Computed values

With r2SCAN+rVV10, we obtain for the point defect Si$_{\mathrm{Sn}}$ in hexagonal Fe$_{3}$Sn (Si doping level: 16.7%) an electronic density of states near the Fermi level (within about 0.4 eV) of 0.539 states/eV per atom, a spin polarisation in the vicinity of the Fermi level of -30.62 %, a total magnetization of the cell of 46.97 μ_B and a largest local magnetic moment (spin contribution) of 2.758 μ_B.